First-principles data

- InGaZnO4 in a low-density amorphous state at 5.24 g/cm³, O atom (bonded to 1 Ga and 2 Zn; 2.88 Å from the defect) at interstitial H (charge +1; as a hydroxyl; nearest metals Zn at 2.6 Å, In at 2.6 Å, In at 2.7 Å, Zn at 2.9 Å and Zn at 3.1 Å): LAK on r2SCAN geometries (remark: such values missed their lab check; a learned potential made the glass) ¹⁷O C_Q -4.26 MHz